Cu (space group #225), ordered alloy with Pb substituting for 1 of 16 Cu atoms, Cu15Pb (neutral, Im-3m), loaded in tension along [110] with the transverse and shear stresses relaxed; r²SCAN; volume strain εV in tension at ε = 1%: 0.3 %; volume strain εV in tension at ε = 2.5%: 0.6 %; volume strain εV in tension at ε = 5%: 1.0 %; volume strain εV in tension at ε = 6.2%: 1.1 %; volume strain εV in tension at ε = 6.8%: 1.2 %; volume strain εV in tension at ε = 7.5%: 1.2 %